[MS2] InGaSSe, sheet, +0.5% biaxial strain in its plane (remark: doubtful): VBM depth below vacuum = 6.0 eV